- LiCrSe2 (space group #166): r²SCAN electron effective mass 0.84 m_0
- carbon disulphide (space group #60), at 1 GPa: optB88-vdW (remark: doubtful) electron effective mass 1.16 m_0
- Ga5Al3As8 (space group R3m), -0.5% uniaxial strain along [11-20]: r²SCAN electron effective mass 0.08 m_0
- SrPbH2O2ClBr (space group #156), uniaxial [11-20] strain of +1.6%, laterally clamped: MS1 electron effective mass 0.58 m_0
- Tl2SnH5F (space group I4mm): PBEsol electron effective mass 0.41 m_0
- BaSrMgS2I2 (space group #65): vdW-DF-cx electron effective mass 0.43 m_0
- InGa2TeSe2, freestanding sheet: r²SCAN electron effective mass 0.18 m_0
- C7H5NO5 (space group #2), (100)-plane biaxial strain: +0.8%: rVV10 (remark: doubtful) electron effective mass 3.51 m_0